Calculated properties

SrGa2Sn2 in I4/mmm, No. 139 | r2SCAN meta-GGA | enthalpy of formation -0.34 eV atom⁻¹
Tl3La2ScTe6 in C2/m, No. 12 | r2SCAN+rVV10 | V/N 35.2 Å3/atom
SrYAgSe3 in Cmcm | r2SCAN+rVV10 | nearest-neighbour bond length d(Ag–Se) 2.60 Å | nearest-neighbour bond length d(Y–Se) 2.91 Å | nearest-neighbour bond length d(Sr–Se) 3.08 Å
Sr2ZnReO6 in P2_1/c, No. 14 | r2SCAN meta-GGA | density ρ 6.99 g/cc
Sr(OH)2 in Pnma, No. 62 | GW (G0W0 from r2SCAN) | calculated Eg^dir 7.49 eV | QP renormalization factor Z_VBM 0.79 | Z(CBM) 0.87 | calculated fundamental gap including spin–orbit effects 7.33 eV | calculated minimum direct band gap with spin-orbit coupling 7.48 eV
Ba2CoCl6 in P2_1/c, No. 14 | r2SCAN+U+rVV10 | largest local spin moment inside an integration sphere 2.66 Bohr magnetons | average spin splitting within 1 eV below the valence band maximum 0.012 eV | average spin splitting in the lowest 1 eV of unoccupied states 0.006 eV | stabilization energy of the best altermagnetic state over the best competing magnetic state -0.1 meV per magnetic atom
Ti4VIn3 in P4/mmm | r2SCAN meta-GGA | Ti 3d PDOS at EF (states/eV/Ti atom) 0.96 | V 3d PDOS at EF (states/eV/V atom) 0.67 | In 5s PDOS at EF (states/eV/In atom) 0.009 | In 5p PDOS at EF (states/eV/In atom) 0.14
YOF in Pbca, No. 61 | r2SCAN + SOC | spin-orbit-induced spin splitting in the valence band 0.00 meV | valence-band spin-splitting strength αv 0.00 eV Å | spin-orbit-induced spin splitting in the conduction band 0.00 meV | spin-splitting coefficient αCB 0.00 eV Å
V4Fe5Zn in P4/mmm | r2SCAN meta-GGA | enthalpy of formation -0.03 eV atom⁻¹
Sc5Ru4Cd in P4/mmm, No. 123 | r2SCAN meta-GGA | V/N 17.4 Å3/atom
Sr2Eu2Bi2O in I4/mmm, No. 139 | r2SCAN+rVV10 | volume-normalised absorption cross-section of a small spherical particle in water over 400–700 nm 8.7 μm²/μm³ | volume-normalised absorption cross-section of a small spherical particle in water over 700–1350 nm 3.4 μm²/μm³
SrIn2GeSi in P3m1 | HSE06 hybrid DFT | calculated fundamental gap including spin–orbit effects 0.00 eV
LiAgF6 in R-3, No. 148 | r2SCAN meta-GGA | electron density-of-states effective mass 25 mₑ | effective density of states at the conduction band edge at 300 K 3.1e+21 cm^-3 | energy separation to the next conduction band 0.00 eV | mh 4.7 mₑ | valence band DOS mass 13 mₑ | valence-band effective DOS at 300 K 1.2e+21 cm^-3
Na2LiScF6 in P2_1/c, No. 14 | HSE06 hybrid DFT | calculated Eg^dir 9.71 eV | calculated fundamental gap including spin–orbit effects 9.70 eV
LaTaO4 in C2/c, No. 15 | GW (G0W0 from r2SCAN) | calculated bandgap energy 6.25 eV
YVPt2Sn2 in Pmn2_1, No. 31 | r2SCAN meta-GGA | calculated minimum direct band gap with spin-orbit coupling 0.78 eV
CsAu(IO3)4 in C2, No. 5 | r2SCAN + SOC | spin-orbit-induced spin splitting in the valence band 17 meV | spin-orbit-induced spin splitting in the conduction band 21 meV | spin-splitting coefficient αCB 0.09 eV Å
hexagonal BaZrSe3 | r2SCAN+rVV10 | volume-normalised absorption cross-section of a small spherical particle in water over 400–700 nm 9.7 μm²/μm³ | volume-normalised absorption cross-section of a small spherical particle in water over 700–1350 nm 4.4 μm²/μm³
Cs2HfMo3O12 in C2/c, No. 15 | r2SCAN meta-GGA | nearest-neighbour bond length d(Mo–O) 1.72 Å | nearest-neighbour bond length d(Hf–O) 2.06 Å | nearest-neighbour bond length d(Cs–O) 3.14 Å
ScFeCoB2 in I-4m2 | r2SCAN meta-GGA | reflectivity at 450 nm 54 % | reflectivity at 550 nm 54 % | reflectivity at 633 nm 59 % | reflectivity at 650 nm 59 %
Eu3Ta2N6 in I4/mmm, No. 139 | r2SCAN meta-GGA | mean imaginary part of the interband dielectric function from 800 to 2500 nm 4.1
Ta6PtIn in Pm-3, No. 200 | r2SCAN meta-GGA | bare plasma frequency ωpl 3.40 eV | rms electron group velocity at EF 2.44 ×10⁵ m/s | λ × ρ0 12.4 ×10⁻¹⁶ Ω m²
Ba2FeTiO6 in Fm-3m | r2SCAN+U | valence-band effective DOS at 300 K 1.7e+20 cm^-3 | E(VB) − E(VB−1) in the spin channel of the valence-band maximum 0.00 eV | ΔE to VB top of opposite spin 0.11 eV
SrCa3(CO3)4 in R32, No. 155 | r2SCAN meta-GGA | electron density-of-states effective mass 2.6 mₑ | effective density of states at the conduction band edge at 300 K 1.1e+20 cm^-3 | energy separation to the next conduction band 0.23 eV | mh 5.0 mₑ | valence band DOS mass 4.1 mₑ | valence-band effective DOS at 300 K 2.1e+20 cm^-3